First-principles data

## a single Cu adatom on Ru(0001) with In in a quarter of its top layer
DFT-PBEsol results
remark: the added element's arrangement is assumed
distance to the nearest Ru atom (at the easiest hop's saddle): 2.33 Å
height above the clean surface's outermost atom (at the easiest hop's saddle): 1.51 Å
Bader charge (at the easiest hop's saddle): 0.02 e
magnitude of its Hirshfeld spin moment (at the easiest hop's saddle): 0.00 μB